Computed values

compound	space group	theory	result
K2 Na1 S4 V1	Pmn21, #31	r²SCAN+rVV10	nearest-neighbour V–S distance 2.14 Å; nearest-neighbour Na–S distance 2.70 Å; nearest-neighbour K–S distance 3.14 Å
Ba(NO3)Cl	Pnma	r2SCAN meta-GGA	nearest-neighbour N–O distance 1.24 Å; nearest-neighbour Ba–O distance 2.94 Å; nearest-neighbour Cl–O distance 3.10 Å
B3 V1	Amm2, #38	r2SCAN meta-GGA	minimum B–B interatomic distance 1.71 Å; nearest-neighbour V–B distance 2.26 Å
Mg2Ni6B	Fm-3m	r2SCAN meta-GGA	nearest-neighbour Ni–B distance 1.93 Å; nearest-neighbour Mg–Ni distance 2.61 Å
Ir1 Ni6 V2	C2/m, #12	r2SCAN meta-GGA	nearest-neighbour V–Ni distance 2.44 Å; minimum Ni–Ni interatomic distance 2.47 Å; nearest-neighbour Ni–Ir distance 2.53 Å
Cu2Zn(SO3)2·2H2O	P21/c, #14	r2SCAN meta-GGA	nearest-neighbour H–O distance 0.97 Å; nearest-neighbour S–O distance 1.52 Å; nearest-neighbour Zn–O distance 2.03 Å; nearest-neighbour Cu–S distance 2.09 Å
Fe1 O24 P6 Sn2 Ti3	P1, #1	r²SCAN+U	nearest-neighbour P–O distance 1.50 Å; nearest-neighbour Ti–O distance 1.85 Å; nearest-neighbour Fe–O distance 2.01 Å; nearest-neighbour Sn–O distance 2.17 Å
Cl4 I2 Pa1 Tl2	C2/m, #12	r²SCAN+rVV10	nearest-neighbour Pa–Cl distance 2.63 Å; nearest-neighbour Pa–I distance 3.05 Å; nearest-neighbour Tl–Cl distance 3.25 Å